Computed values

- Ca2Ti2MnO8 (calcium titanium manganese oxide) (space group #12), (001) biaxial strain, ε = +2%: PBEsol maximum site-projected spin moment 2.376 Bohr magnetons, energy difference ΔE with respect to the unstrained lattice 5.725 meV per atom, half-trace of the in-plane stress tensor (compression negative) 3.836 GPa
- ordered Sn0.125Si0.875C (space group #156): HSE06@PBE theoretical bandgap energy 1.71 eV
- Ge2Ga2Te5 (space group #164): r2SCAN+rVV10 atomic volume 26.9 Å³ per atom
- Bi3Sb (bismuth antimonide) (space group #160), (0001) biaxial strain, ε = +1%: MS2 theoretical bandgap energy 0.00 eV